Calculated properties

Q: What does PBEsol+SOC give for Al2InPAs2 (Immm)?
A: The D(E) averaged from about 0.2 eV below to about 0.2 eV above E_F is 0.371 states/eV per atom.

Q: What does PBEsol+DMFT give for BiRhZr (F-43m)?
A: The maximum dynamically screened moment of a d shell in the paramagnetic state is 0.035 μB and the max. d-shell μ_inst is 1.162 μB.

Task: estimate the r2SCAN result for NaCl-type caesium fluoride (+1.6% uniaxial strain along [001], other dimensions held).
Answer: mean nearest-neighbor separation 3.007 Å, shortest center-to-vertex distance in the F coordination polyhedron 3.007 Å and maximum distance from F to its first-shell neighbors 3.055 Å

Task: estimate the optB88-vdW result for Nb2PdS6 (C2/m).
Answer: D(E) averaged from about 0.2 eV below to about 0.2 eV above E_F 0.175 states/eV per atom

Q: What does HSE06 give for Ta2Ba2Se2OF2 (I4/mmm)?
A: The calculated E_gap is 0.00 eV.

Q: What does rMS-RPBEl give for TaNbPd2 (P4/mmm)?
A: The V/N is 16.0 Å3/atom.

Task: estimate the PBEsol+D3(BJ) result for Tl2LaKI6 (R3) (remark: doubtful: it includes the strain energy of another functional's geometry).
Answer: formation energy -1.38 eV atom⁻¹

Q: What does rVV10 give for 2H-niobium(IV) selenide (+1.5% biaxial strain in the (0001) plane)?
A: The lowest optical phonon frequency at Γ (imaginary shown as negative) is 15.93 cm^-1.